First-principles data

Task: estimate the hybrid DFT (HSE06) result for Hg<sub>2</sub>Cd<sub>2</sub>STe<sub>3</sub> in #156 ((0001) biaxial strain, ε = -0.5%).
Answer: theoretical bandgap 0.2 eV

Task: estimate the TM result for NbBaP<sub>2</sub>O<sub>8</sub> in #164 (strained +3.38% in shear between [0001] and [1-100]) (remark: doubtful: a missing or small moment may come from starting with too little spin, or none).
Answer: theoretical bandgap 0.0 eV

Q: What does DFT (PBEsol) give for Al<sub>2</sub>Au<sub>5</sub>Ca<sub>2</sub> in #123 (+1% (100) biaxial strain, out-of-plane dimension fixed)?
A: The theoretical bandgap is 0.0 eV.

Task: estimate the MN12-SX result for NaCa4Ta3O12 in Im-3m.
Answer: theoretical bandgap 4.9 eV

Q: What does DD-RSH-CAM give for AgH<sub>4</sub>WNTe<sub>4</sub> in #82?
A: The theoretical bandgap is 1.1 eV.

Q: What does TASK give for Al5PSb4 in I-4?
A: The theoretical bandgap is 2.0 eV.

Task: estimate the HSE06+D3(BJ) result for Nb<sub>2</sub>PtS<sub>4</sub>Se<sub>2</sub> in #12 ((010) biaxial strain, ε = +1.2%).
Answer: theoretical bandgap 0.0 eV

Task: estimate the r2SCAN+SOC result for InPd<sub>3</sub>Ag<sub>3</sub>Sb in #44 ((010) biaxial strain, ε = +1.2%).
Answer: theoretical bandgap 0.0 eV